formula & symmetry & functional & D(E) averaged from about 0.4 eV below to about 0.4 eV above E$_F$ [states/eV per atom] \\
\hline
Hf2 S8 Sn1 Ta1 & P3m1, #156 & r2SCAN & 0.191 \\